r2SCAN run on S substituting for Ni at the Σ5 (210)[001] symmetric tilt grain boundary in NiAl with the CsCl structure, replacing nickel 1.1 Å from the grain-boundary plane, one solute atom for every 0.73 nm² (remark: not checked against measurements) finished: solute segregation energy, referenced to a substitutional site in bulk NiAl (negative values favour segregation) = -1.07 eV